Computed values

PdPtB (P2/m), +1.5% biaxial strain in the (001) plane by HSE06 → mean atomic volume 12.9 Å^3/atom
Mg₇Sn (P6̄m2) by SCAN (remark: doubtful) → DOS near EF (about ±0.2 eV) 0.452 states/eV per atom